Ta(NMe2)5 adsorbed on bare α-quartz SiO2(0001), closed by siloxane bridges, undissociated, 0.70 molecules/nm² | r2SCAN+rVV10 | adsorption-induced deformation energy of the surface 0.00 eV | E_def(adsorbate) 0.03 eV | interaction energy (E_int) of the distorted fragments, adsorbate and surface -0.68 eV | Ec^nl contribution to E_ads -0.56 eV
SiMe3(OMe) adsorbed on Si(100)-(2×1), with one OH and one H on each dimer, and every OH on the same side of the row, undissociated, 0.85 molecules/nm² | r2SCAN+rVV10 | adsorption-induced deformation energy of the surface 0.23 eV | E_def(adsorbate) 0.04 eV | interaction energy (E_int) of the distorted fragments, adsorbate and surface -0.98 eV | Ec^nl contribution to E_ads -0.28 eV
AlH3(NEtMe2) adsorbed on hydroxylated α-Al2O3(0001), with 15.3 bridging OH per nm², undissociated, 0.73 molecules/nm² | r2SCAN+rVV10 | adsorption-induced deformation energy of the surface 0.30 eV | E_def(adsorbate) 0.55 eV | interaction energy (E_int) of the distorted fragments, adsorbate and surface -2.00 eV | Ec^nl contribution to E_ads -0.35 eV
ClF3 adsorbed on fluorinated monoclinic HfO2(-111), with 18.3 F per nm², coverage 0.76 per nm², intact | r2SCAN+rVV10 (remark: partly dissociated, with a bond stretched by over 18%; the surface is metastable, as it has a lower form; a bond of the surface opens) | adsorption-induced deformation energy of the surface 0.84 eV | E_def(adsorbate) 0.68 eV | interaction energy (E_int) of the distorted fragments, adsorbate and surface -2.54 eV | Ec^nl contribution to E_ads -0.27 eV | adsorption-induced change in zero-point energy 0.04 eV | ω_max of the adsorbate (harmonic) 752 cm⁻¹
atomic Cl adsorbed on Si0.5Ge0.5(100)-(2×1), with one Cl on each dimer atom, 0.82 adsorbates per nm² | r2SCAN+rVV10 (remark: distant slab atoms move, so it may depend on the cell's size; one random arrangement of the alloy; a bond of the surface opens) | adsorption-induced deformation energy of the surface 1.91 eV | interaction energy (E_int) of the distorted fragments, adsorbate and surface -3.82 eV | Ec^nl contribution to E_ads -0.20 eV | adsorption-induced change in zero-point energy 0.04 eV | ω_max of the adsorbate (harmonic) 533 cm⁻¹
Si(nPr)(OMe)3 adsorbed on β-Si3N4(0001) with 6.0 NH2 and 6.0 NH per nm², coverage 0.67 per nm², intact | r2SCAN+rVV10 | adsorption-induced deformation energy of the surface 0.03 eV | E_def(adsorbate) 0.02 eV | interaction energy (E_int) of the distorted fragments, adsorbate and surface -0.82 eV | Ec^nl contribution to E_ads -0.44 eV
HNCO(ads) on clean Cu(111), undissociated, 1.14 molecules/nm² | r2SCAN+rVV10 | adsorption-induced deformation energy of the surface 0.12 eV | E_def(adsorbate) 3.12 eV | interaction energy (E_int) of the distorted fragments, adsorbate and surface -3.69 eV | Ec^nl contribution to E_ads -0.25 eV | adsorption-induced change in zero-point energy 0.04 eV | ω_max of the adsorbate (harmonic) 3370 cm⁻¹
Cl atom adsorbed on bare TiN(100), 0.86 adsorbates per nm² | r2SCAN+rVV10 | adsorption-induced deformation energy of the surface 0.45 eV | interaction energy (E_int) of the distorted fragments, adsorbate and surface -4.67 eV | Ec^nl contribution to E_ads -0.12 eV | adsorption-induced change in zero-point energy 0.03 eV | ω_max of the adsorbate (harmonic) 324 cm⁻¹